{"formula": "Re solute at the bcc Mo Σ5 (001) twist grain boundary", "case": "solute swapped for a Mo atom 0.4 Å from the plane of the boundary, one per 0.99 nm² of boundary area", "xc": "r2SCAN", "remark": "this method missed its lab check", "impurity segregation energy with respect to the substitutional position in bulk Mo (negative = attractive) [eV]": -0.41}